Simulation summary

At the DFT-PBEsol level, a (110)-oriented Pd5Ge surface (space group C2/m, monoclinic) (thickness t = 4.4 Å) shows a WF of 5.17 eV.
At the r²SCAN+D4 level, a (010)-oriented In2AlF6 surface (space group C2/m, monoclinic) (thickness t = 7.2 Å) (remark: doubtful) shows a WF of 5.56 eV.
According to DFT-PBEsol, a (110) film of LiNi2Si (about 10 Å thick, with Cd for the outermost Li) has a WF of 4.37 eV.
According to DFT-PBEsol, the (110) surface of ScTiCo2 (space group P4/mmm) (4.2 Å film) has a WF of 3.80 eV.